| compound | symmetry | functional | formation energy referenced to the R3m phases of HfSeH2 and ZrSeH2 [meV atom⁻¹] |
|---|---|---|---|
| HfZrSe2H4 | Pm | PET-OMAD-S (machine-learned potential) | 0.049 |